{"compound": "ScSbSe3", "space_group": "#11", "system": "+2% uniaxial strain along [100]", "method": "rVV10", "volume [Å³ per atom]": 27}